First-principles data

rev-vdW-DF2 run on HfSiC2 [R3m], -1% biaxial strain in the (0001) plane finished: volume = 13 Å3/atom
MACE-MPA-0 (machine-learned potential) run on cubic MgNi2O4 [Fd-3m] finished: volume = 10 Å3/atom
DFT-PBEsol run on monoclinic TiSiN2O [Cc] finished: volume = 14 Å3/atom
MACE-MPA-0 (machine-learned potential) run on MgZnO2 [P-4m2], +1.2% biaxial strain in the (001) plane finished: volume = 12 Å3/atom
DFT-PBE run on orthorhombic ordered In0.5Ga0.25Al0.25Sb [Fmm2], biaxially strained by +0.75% in the (001) plane finished: volume = 33 Å3/atom
revPBE run on rhombohedral BiAlO3 [R3m], biaxially strained by -2.4% in the (0001) plane finished: volume = 11 Å3/atom
DFT-PBEsol run on orthorhombic CoNi3Si8 [Pmmm], biaxially strained by -1.5% in the (001) plane finished: volume = 13 Å3/atom
GFN1-xTB (tight binding) run on tetragonal ordered Ga0.75Al0.25As [P-4m2] finished: volume = 23 Å3/atom